Calculated properties

1. Sc2Ti2O7 (No. 12): AFQMC on the volume (with the RPA's size correction) bulk modulus by AFQMC 136.1 GPa, volume by AFQMC 13.02 Å³ per atom, correction by AFQMC to the volume -0.5 %
2. Ni7Pd3 (C2/m): r²SCAN computed band gap 0.00 eV
3. Al2SbP (No. 115): HSE06 computed band gap 1.24 eV
4. antifluorite K2Te: r2SCAN+rVV10 density 2.55 g/cm³, energy above competing phases -159 meV/atom, cohesive energy 2.65 eV/atom [expt.: density 2.51 g/cm³ (fluorite, X-ray), cohesive energy 2.52 eV per atom (heats of formation)]
5. CaGaGeH (No. 156): derived from r2SCAN and from the RPA on formation and cohesion (on r2SCAN's orbitals) disagreement between the RPA's formation energy and the functional's 0.069 eV per atom
6. ScIn (No. 123): r²SCAN largest atomic moment 0.40 μB, magnetisation 0.00 T, size of the spin polarisation at Fermi level 0.00 %, lead of parallel spins over the best other order -49 meV per magnetic atom
7. Nb3Te2 (I4/mmm): anisotropic Eliashberg theory in r2SCAN superconducting temperature by anisotropic Eliashberg theory in r2SCAN 1.5 K
8. Cd3TeSe2 (No. 9): r2SCAN+rVV10 shear modulus 14 GPa, Young's modulus 39 GPa
9. Gd2CoSn4 (No. 62), double counting: fixed, bands: pbesol, kelvin: 600: PBEsol+DMFT at 600 K with a fixed double counting, paramagnetic paramagnet's gap by DMFT 0.0 eV, mass enhancement by DMFT 1.13, electronic heat capacity coefficient γ by DMFT, per formula unit 7.2 mJ/(mol K²), paramagnet's largest lasting local moment along one axis by DMFT 0.14 μB, largest instantaneous local moment along one axis by DMFT 1.37 μB
10. Nd2Co2Ga (No. 71): r²SCAN (remark: 4f moments left out) magnetic moment 0.48 μB/atom
11. AgIn2SbTe2 (I-4m2): HSE06 computed least direct gap 0.50 eV, computed band gap with spin-orbit coupling 0.27 eV
12. MgNi4O5(O2)2 (No. 13): r2SCAN+U bulk modulus 78 GPa
13. Na3Ag8Pb (No. 160): r²SCAN density 7.59 g/cm³, energy above competing phases 31 meV/atom, cohesive energy 2.47 eV/atom, states at Fermi level 0.27 per eV per atom
14. In3AlF6 (Immm): AFQMC on the volume (with the RPA's size correction) bulk modulus by AFQMC 29.3 GPa, volume by AFQMC 17.57 Å³ per atom, correction by AFQMC to the volume -1.3 %
15. antifluorite Na2S: the RPA on formation and cohesion (on r2SCAN's orbitals) cohesive energy by the RPA 2.91 eV per atom, formation energy by the RPA -1.33 eV per atom [expt.: cohesive energy 2.94 eV per atom (heats of formation), formation enthalpy -92.4 kcal/mol, or -1.34 eV/atom (298 K)]
16. Ag2PdP2O7 (No. 15): HSE06 (remark: relaxed again to a c axis 7% longer than its try's) bulk modulus in HSE06 60 GPa, shear modulus in HSE06 12 GPa, Young's modulus in HSE06 32 GPa
17. Cd5TeS4 (No. 119): r2SCAN+rVV10 formation energy -0.71 eV/atom
18. SrGaAsO (P63mc): r²SCAN shear modulus 38 GPa, Young's modulus 96 GPa
19. Ruddlesden-Popper Sr3Cr2O7: r²SCAN volume 12.1 Å³/atom
20. pseudobrookite MgTi2O5: r2SCAN+U computed least direct gap 3.49 eV [expt.: band gap 3.6 eV (298 K)]
21. Na2PdS2 (No. 36): HSE06+D3 magnetic moment 0.00 μB/atom
22. CaTi2O4-type Fe3O4: r2SCAN+U largest atomic moment 3.89 μB, magnetisation 0.00 T, lead of parallel spins over the best other order -106 meV per magnetic atom [expt.: Fe3O4 (Fd-3m): ordered moment 3.7 μB (powder, for Fe, 298 K, B (octahedral) site, room temperature uncertain); Fe3O4 (spinel, Fd-3m): saturation magnetisation 0.6 T (298 K)]
23. TaO (No. 221): GGA-PBEsol bulk modulus 285 GPa
24. Ni2GaAs (P21/c), (10-1) surface, no spin: r²SCAN work function 4.88 eV